Within r2SCAN and r2SCAN+rVV10, the cesium samarium zinc telluride CsSmZnTe3 (Cmcm) is found to have a max. polar LO freq. of 194 1/cm.
Within DFT (r2SCAN), phase III potassium nitrate is found to have a max. polar LO freq. of 1465 1/cm.